Calculated properties

Within LC-ωPBE-D3(BJ)/SMD//B3LYP-D4, F⁻-assisted Si–Ge bond oxidation by H2O2 in water for the Si(OH)3-GeH3 cluster model of SiGe (3 further explicit waters, etchant at 1 mol/L, its parts already together, multistep oxidation) (remark: this method missed its lab check) is found to have a ΔG of the product complex vs. separated reactants (25 °C) of -466.9 kJ mol⁻¹.

Within PBE0-D3(BJ)/SMD//B3LYP-D4, Si–O scission (cluster: Si(CH3)3-OSiH3, model for: low-k SiCOH, etchant: aq. H3PO4 with H3O⁺) (3 further explicit waters, etchant at 1 mol/L, its parts already together, direct path with no adduct) (remark: this method missed its lab check) is found to have a ΔG of the product complex vs. separated reactants (25 °C) of 21.5 kJ mol⁻¹.

the wet-etch step in which HF2⁻(aq) breaks the Si-Si bond of Si(OH)3-Si(SiH3)2GeH3 (cluster model of SiGe) (3 further explicit waters, etchant at 1 mol/L, associative path) was studied in ωB97M-V/C-PCM//B3LYP-D4 (remark: this method missed its lab check), where its ΔG of the product complex vs. separated reactants (25 °C) equals -97.3 kJ mol⁻¹.

H2PO4⁻ attack on a WO2(OH)-OWO2OH cluster representing WO3 with W–O bond rupture in aqueous medium (3 further explicit waters, etchant at 1 mol/L, a path on which the metal first binds the new group) was studied in LC-ωPBE-D3(BJ)/SMD//B3LYP-D4 (remark: this method missed its lab check; includes the metal's uptake of water; the metal may hold too few waters; forms with a further bridge, which can be much lower, were left out), where its ΔG of the product complex vs. separated reactants (25 °C) equals -60.1 kJ mol⁻¹.

Within LC-ωPBE-D3(BJ)/SMD//B3LYP-D4, the aqueous cleavage of the Si-H bond of Si(OH)3-H by water (helped by NH3) (3 further explicit waters, etchant at 1 mol/L, associative path) (remark: this method missed its lab check) is found to have a ΔG of the product complex vs. separated reactants (25 °C) of -56.7 kJ mol⁻¹.

the cleavage of the Si–O bond in Si(OH)F2-OH by aqueous H2PO4⁻ (3 further explicit waters, etchant at 1 mol/L, associative path) was studied in ωB97M-V/C-PCM//B3LYP-D4 (remark: this method missed its lab check), where its ΔG of the product complex vs. separated reactants (25 °C) equals 2.0 kJ mol⁻¹.

the aqueous cleavage of the Si-Si bond of Si(OH)2-Si on an edge of a ten-atom silicon cage capped with H, as on a (100) face (a cluster model of silicon), by F⁻ with NH4⁺ (3 further explicit waters, etchant at 1 mol/L, its parts already together, associative path) was studied in ωB97M-V/SMD//B3LYP-D4 (remark: this method missed its lab check), where its ΔG of the product complex vs. separated reactants (25 °C) equals -65.9 kJ mol⁻¹.

the reaction of the SiO2 model cluster Si(OSiH3)(OH)F-OSiH3 with two molecules of HF in water that breaks the Si–O bond (3 further explicit waters, etchant at 1 mol/L, its parts already together, associative path) was studied in r2SCAN-D4/SMD//B3LYP-D4 (remark: this method missed its lab check), where its ΔG of the product complex vs. separated reactants (25 °C) equals 6.5 kJ mol⁻¹.

Within r2SCAN-D4/SMD//B3LYP-D4, the aqueous cleavage of the Ti-O bond of Ti(OH)3-OTi(OH)3 (a cluster model of TiO2) by HF2⁻ (4 further explicit waters, etchant at 1 mol/L, a path on which the metal first binds the new group) (remark: this method missed its lab check; includes the metal's uptake of water; the metal may hold too few waters; forms with a further bridge, which can be much lower, were left out) is found to have a ΔG of the product complex vs. separated reactants (25 °C) of -35.1 kJ mol⁻¹.

the aqueous cleavage of the Si-O bond of Si(OH)2F-OH by H2F3⁻ (3 further explicit waters, etchant at 1 mol/L, associative path) was studied in ωB97M-V/C-PCM//B3LYP-D4 (remark: this method missed its lab check), where its ΔG of the product complex vs. separated reactants (25 °C) equals -18.6 kJ mol⁻¹.

the aqueous cleavage of the Si-N bond of SiF3-NHSiH3 (a cluster model of silicon nitride) by HF (2 further explicit waters, etchant at 1 mol/L, associative path) was studied in LC-ωPBE-D3(BJ)/SMD//B3LYP-D4 (remark: this method missed its lab check), where its ΔG of the product complex vs. separated reactants (25 °C) equals -56.2 kJ mol⁻¹.

Within r2SCAN-D4/SMD//B3LYP-D4, the aqueous cleavage of the Si-O bond of Si(CH3)(OCH3)(CH2OC(O)(C(CH3)(=CH2)))-OCH3 by acid hydrolysis with H3O⁺ (3 further explicit waters, etchant at 1 mol/L, associative path) (remark: this method missed its lab check) is found to have a ΔG of the product complex vs. separated reactants (25 °C) of 14.7 kJ mol⁻¹.

Within ωB97M-V/C-PCM//B3LYP-D4, H2O2-mediated Ga–O bond scission in the Ga2O3 model cluster Ga(OH)F(H2O)-OGa(OH)2(H2O) in water without cleavage of the etchant's O–O bond (3 further explicit waters, etchant at 1 mol/L, a path on which the metal first binds the new group) (remark: this method missed its lab check; includes the metal's uptake of water; the metal may hold too few waters; forms with a further bridge, which can be much lower, were left out) is found to have a ΔG of the product complex vs. separated reactants (25 °C) of -3.0 kJ mol⁻¹.

Within r2SCAN-D4/SMD//B3LYP-D4, the aqueous cleavage of the In-O bond of [In(OH)3-OSi(OH)3]⁻ (a cluster model of a silicate of In) by HF with H3O⁺ (3 further explicit waters, etchant at 1 mol/L, its parts already together, a path on which the metal first binds the new group) (remark: this method missed its lab check; includes the metal's uptake of water; the metal may hold too few waters; forms with a further bridge, which can be much lower, were left out) is found to have a ΔG of the product complex vs. separated reactants (25 °C) of -97.8 kJ mol⁻¹.

the wet-etch step in which aqueous F⁻ together with NH4⁺ breaks the Si-Ge bond of SiH(OH)2-GeH3 (cluster model for SiGe) (3 further explicit waters, etchant at 1 mol/L, its parts already together, associative path) was studied in ωB97M-V/C-PCM//B3LYP-D4 (remark: this method missed its lab check), where its ΔG of the product complex vs. separated reactants (25 °C) equals -77.1 kJ mol⁻¹.

the aqueous cleavage of the Si-C bond of SiF3-CH2Si(OH)3 (a cluster model of SiC or SiCO) by F⁻ (3 further explicit waters, etchant at 1 mol/L, associative path) was studied in LC-ωPBE-D3(BJ)/SMD//B3LYP-D4 (remark: this method missed its lab check), where its ΔG of the product complex vs. separated reactants (25 °C) equals -96.7 kJ mol⁻¹.

Within LC-ωPBE-D3(BJ)/SMD//B3LYP-D4, the reaction in which Br2 in water oxidizes the zinc–sulfur bond of the ZnS model cluster Zn(OH)(H2O)2-SH (3 further explicit waters, etchant at 1 mol/L, multistep oxidation) (remark: this method missed its lab check; includes the metal's uptake of water; the metal may hold too few waters) is found to have a ΔG of the product complex vs. separated reactants (25 °C) of -120.7 kJ mol⁻¹.

the Si–O bond-breaking reaction of the SiO2 model cluster Si(OSiH3)(OH)2-OH with HF and H3PO4 in water (3 further explicit waters, etchant at 1 mol/L, its parts already together, associative path) was studied in ωB97M-V/SMD//B3LYP-D4 (remark: this method missed its lab check), where its ΔG of the product complex vs. separated reactants (25 °C) equals 6.4 kJ mol⁻¹.

the reaction of the MoO3 model cluster MoO2(OH)-OMoO2OH with two molecules of HF in water that breaks the Mo–O bond (3 further explicit waters, etchant at 1 mol/L, its parts already together, a path on which the metal first binds the new group) was studied in ωB97M-V/SMD//B3LYP-D4 (remark: this method missed its lab check; includes the metal's uptake of water; the metal may hold too few waters; forms with a further bridge, which can be much lower, were left out), where its ΔG of the product complex vs. separated reactants (25 °C) equals -19.0 kJ mol⁻¹.

Within PBE0-D3(BJ)/SMD//B3LYP-D4, the aqueous cleavage of the Si-Si bond of Si(NH2)3-SiH3 (a cluster model of silicon-rich nitride) by F⁻ (3 further explicit waters, etchant at 1 mol/L, associative path) (remark: this method missed its lab check) is found to have a ΔG of the product complex vs. separated reactants (25 °C) of -47.1 kJ mol⁻¹.

Within r2SCAN-D4/SMD//B3LYP-D4, the aqueous cleavage of the In-O bond of In(OH)2(H2O)-OSi(OH)3 (a cluster model of a silicate of In) by H3PO4 (3 further explicit waters, etchant at 1 mol/L, a path on which the metal first binds the new group) (remark: this method missed its lab check; includes the metal's uptake of water; the metal may hold too few waters; forms with a further bridge, which can be much lower, were left out) is found to have a ΔG of the product complex vs. separated reactants (25 °C) of -86.9 kJ mol⁻¹.

acid hydrolysis of the Si–O bond in the SiO2 cluster model Si(OSiH3)F2-OSiH3 by aqueous H3O⁺ (4 further explicit waters, etchant at 1 mol/L, associative path) was studied in r2SCAN-D4/SMD//B3LYP-D4 (remark: this method missed its lab check; probably too high, as the hydronium must stay beside the bond), where its ΔG of the product complex vs. separated reactants (25 °C) equals 39.4 kJ mol⁻¹.

Within ωB97M-V/SMD//B3LYP-D4, the aqueous cleavage of the Ge-Ge bond of Ge(OH)2-Ge on an edge of a ten-atom cage cut from germanium and capped with H, as on a (100) face (a cluster model of germanium) by HF2⁻ (3 further explicit waters, etchant at 1 mol/L, associative path) (remark: this method missed its lab check) is found to have a ΔG of the product complex vs. separated reactants (25 °C) of 16.7 kJ mol⁻¹.

Si–Ge bond cleavage in SiH2(GeH3)-GeH3 (a cluster model of SiGe) by F⁻ in aqueous solution (4 further explicit waters, etchant at 1 mol/L, associative path) was studied in r2SCAN-D4/SMD//B3LYP-D4 (remark: this method missed its lab check), where its ΔG of the product complex vs. separated reactants (25 °C) equals -6.9 kJ mol⁻¹.